First-principles data

We ran DFT-r2SCAN on Ni₂Co₂Ir₄Al₅Sc₃ [Pm, monoclinic] (remark: doubtful) and found that its energy of mixing from Sc4Ir2CoNi and Al4Ir2CoNi in the R-3m structure is -37.32 meV/atom.
We ran DFT-HSE06 on NiCoIr₂Al₃Sc [Cm, monoclinic] (remark: doubtful: it includes the strain energy of another functional's geometry) and found that its energy of mixing from Sc4Ir2CoNi and Al4Ir2CoNi in the R-3m structure is 9.633 meV/atom.